Simulation summary

Task: estimate the PBEsol on HSE06 geometries result for a defect pair of fluorine replacing oxygen and titanium replacing hafnium (F_O–Ti_Hf) in hafnium zirconium oxide (HfZrO4) (Pc, #7) (polar orthorhombic phase, Hf and Zr in alternate (001) planes, charge +2, spin 1/2, on the O site with 1 Hf and 2 Zr at a mean 2.11 Å, about C1 symmetry, nucleus: Ti with 6 O at 1.88 to 2.11 Å and 1 F at 2.44 Å, part of the defect, 2.1 Å from the atom with the most spin).
Answer: net spin on the atom (in its Voronoi cell) -0.025 electrons

Task: estimate the hybrid DFT (HSE06) result for a defect pair of a silicon antisite on the carbon site and an oxygen interstitial (Si_C–O_i) in 4H-SiC (4H polytype, charge -1, spin 1/2, on the hexagonal site of C, about Cs symmetry, nucleus: Si with 1 O at 1.82 Å and 4 Si at 2.15 to 2.24 Å, part of the defect and with the most spin) (remark: this charge is never the stable one).
Answer: net spin on the atom (in its Voronoi cell) 0.208 electrons, net s spin on the atom (in its PAW sphere) 0.009 electrons, net p spin on the atom (in its PAW sphere) 0.050 electrons and net d spin on the atom (in its PAW sphere) 0.043 electrons

Task: estimate the hybrid DFT (HSE06) result for a defect pair of lanthanum replacing hafnium and zirconium replacing hafnium (La_Hf–Zr_Hf) in ferroelectric orthorhombic HfO2 (charge 0, spin 1/2, about C1 symmetry, nucleus: Hf with 7 O at 2.03 to 2.26 Å, 4.01 Å from the atom with the most spin) (remark: a lower, rearranged state exists; the electron may be partly the host's own).
Answer: net spin on the atom (in its Voronoi cell) 0.007 electrons, net p spin on the atom (in its PAW sphere) 0.003 electrons and net d spin on the atom (in its PAW sphere) 0.003 electrons

Q: What does DD-PBE0 on HSE06 geometries give for a nitrogen-vacancy complex (N_Ge–Va_Ge) in diamond-cubic Ge (Fd-3m, #227) (at the measured lattice, charge 0, spin 1/2, about Cs symmetry, nucleus: Ge with 4 Ge at 2.45 to 2.46 Å, 4.13 Å from the atom with the most spin) (remark: probably depends on the cell's size; sensitive to the k-mesh)?
A: The net spin on the atom (in its Voronoi cell) is 0.033 electrons.

Task: estimate the DD-PBE0 on HSE06 geometries result for silver replacing gallium (Ag_Ga) in monoclinic Ga2O3 (charge -1, spin 1/2, on the Ga site with 6 O at a mean 2.00 Å, about C1 symmetry, nucleus: Ag with 6 O at 2.08 to 2.41 Å, part of the defect and with the most spin).
Answer: net spin on the atom (in its Voronoi cell) 0.566 electrons

Task: estimate the DD-PBE0 on HSE06 geometries result for a defect pair of magnesium replacing silicon and phosphorus replacing silicon (Mg_Si–P_Si) in β-Si3N4 (charge +1, spin 1, about C1 symmetry, nucleus: Si with 4 N at 1.71 to 1.74 Å, 1.74 Å from the atom with the most spin).
Answer: net spin on the atom (in its Voronoi cell) 0.005 electrons

Q: What does DD-PBE0 on HSE06 geometries give for cobalt replacing titanium (Co_Ti) in anatase TiO2 (charge -1, spin 2, about Cs symmetry, nucleus: Ti with 6 O at 1.92 to 1.99 Å, 3.7 Å from the atom with the most spin)?
A: The net spin on the atom (in its Voronoi cell) is 0.023 electrons.

Task: estimate the r2SCAN on HSE06 geometries result for Rh on Zr's site in monoclinic ZrO2 (P21/c) (charge 0, spin 1/2, about C1 symmetry, nucleus: Zr with 7 O at 2.06 to 2.28 Å, 3.41 Å from the atom with the most spin).
Answer: net spin on the atom (in its Voronoi cell) 0.002 electrons

Task: estimate the DD-PBE0 on HSE06 geometries result for a defect pair of hafnium replacing yttrium and a hydrogen interstitial (Hf_Y–H_i) in cubic Y2O3 (Ia-3, #206) (charge -1, spin 1/2, on the Y site with 6 O at a mean 2.28 Å, about C1 symmetry, nucleus: Y with 6 O at 2.25 to 2.38 Å, 3.8 Å from the atom with the most spin).
Answer: net spin on the atom (in its Voronoi cell) 0.161 electrons

Q: What does hybrid DFT (HSE06) give for a defect pair of lanthanum replacing zirconium and a vacant oxygen site (La_Zr–Va_O) in zircon-type ZrSiO4 (charge -2, spin 1/2, about Cs symmetry, nucleus: La with 7 O at 2.33 to 2.60 Å, part of the defect, 3.49 Å from the atom with the most spin)?
A: The net spin on the atom (in its Voronoi cell) is 0.101 electrons, the net p spin on the atom (in its PAW sphere) is 0.002 electrons, the net d spin on the atom (in its PAW sphere) is 0.040 electrons and the net f spin on the atom (in its PAW sphere) is 0.023 electrons.

Q: What does DD-PBE0 on HSE06 geometries give for Bi on Si's site next to Pt on Si's site in diamond cubic Si (Fd-3m) (charge 0, spin 1/2, about Cs symmetry, nucleus: Pt with 3 Si at 2.31 to 2.33 Å and 1 Bi at 2.65 Å, part of the defect and with the most spin) (remark: the ground state is unsure)?
A: The net spin on the atom (in its Voronoi cell) is 0.225 electrons.

Q: What does PBEsol on HSE06 geometries give for a defect pair of phosphorus replacing silicon and titanium replacing hafnium (P_Si–Ti_Hf) in HfSiO4 (I4_1/amd, #141) (charge 0, spin 1/2, about C2v symmetry, nucleus: Si with 4 O at 1.63 Å, 3.5 Å from the atom with the most spin, mean of 2 alike)?
A: The net spin on the atom (in its Voronoi cell) is 0.002 electrons.

Task: estimate the PBEsol on HSE06 geometries result for a defect pair of lanthanum replacing aluminum and a vacant oxygen site (La_Al–Va_O) in α-Al2O3 (charge +1, spin 1/2, about C1 symmetry, nucleus: Al with 5 O at 1.78 to 2.00 Å, 2.94 Å from the atom with the most spin).
Answer: net spin on the atom (in its Voronoi cell) 0.152 electrons

Task: estimate the hybrid DFT (HSE06) result for a defect pair of scandium replacing magnesium and a vacant magnesium site (Sc_Mg–Va_Mg) in magnesium oxide (MgO) (Fm-3m, #225) (charge +1, spin 1, about C2v symmetry, nucleus: Sc with 6 O at 2.04 to 2.18 Å, part of the defect, 4.6 Å from the atom with the most spin) (remark: HSE06, which gave the structure, may spread the hole too far).
Answer: net spin on the atom (in its Voronoi cell) 0.000 electrons

Task: estimate the r2SCAN on HSE06 geometries result for a tungsten interstitial (W_i) in wurtzite GaN (P6_3mc, #186) (charge +2, spin 1, about Cs symmetry, nucleus: W with 4 N at 1.96 to 2.54 Å and 1 Ga at 2.38 Å, part of the defect and with the most spin).
Answer: net spin on the atom (in its Voronoi cell) 1.427 electrons

Task: estimate the hybrid DFT (HSE06) result for platinum replacing gallium (Pt_Ga) in cubic GaAs (charge +1, spin 1, about Cs symmetry, nucleus: Ga with 4 As at 2.44 to 2.47 Å, 4.04 Å from the atom with the most spin, mean of 3 alike) (remark: the ground state is unsure; sensitive to the k-mesh).
Answer: net spin on the atom (in its Voronoi cell) 0.026 electrons, net s spin on the atom (in its PAW sphere) 0.005 electrons, net p spin on the atom (in its PAW sphere) 0.014 electrons and net d spin on the atom (in its PAW sphere) 0.005 electrons